[r²SCAN] Ga₂InP₃ (space group P3m1), Ti_Ga (site 1 of 2), 1 of 8 replaced: substitution energy = 0.27 eV
[GGA-PBE] PbSi₁₁ (space group P3m1), B_Si (site 5 of 11), 1 of 44 replaced (remark: doubtful: it includes the strain energy of another functional's geometry): substitution energy = 0.45 eV
[GGA-PBE] Mg3ZnO4 (space group P4/mmm), Cu substituting for Zn, 1 in 4: substitution energy = 1.96 eV
[r²SCAN] rock-salt zinc oxide (space group Fm-3m), Cu_Zn, 1 of 16 replaced: substitution energy = 1.98 eV